{"compound": "Hg5Se2Te3", "space_group": "Immm", "method": "r2SCAN", "density of states within about 0.2 eV of the Fermi level [states/eV per atom]": 0.527}
{"compound": "ScCoZn", "space_group": "Imma", "system": "+2% biaxial strain in the (100) plane, other dimensions held", "method": "PBEsol", "density of states within about 0.2 eV of the Fermi level [states/eV per atom]": 0.718, "energy relative to the unstrained cell [meV/atom]": 10.31, "mean in-plane stress, positive in tension [GPa]": 5.637}
{"compound": "LaAsSb", "space_group": "P4/nmm", "method": "PBEsol", "remark": "doubtful", "density of states within about 0.2 eV of the Fermi level [states/eV per atom]": 0.721}
{"compound": "Mn2Ge", "space_group": "P63/mmc", "system": "-2% uniaxial strain along [0001]", "method": "mBEEF", "density of states within about 0.2 eV of the Fermi level [states/eV per atom]": 0.477, "spin polarisation near the Fermi level [%]": -12.40, "largest spin moment on one atom [μB]": 3.320}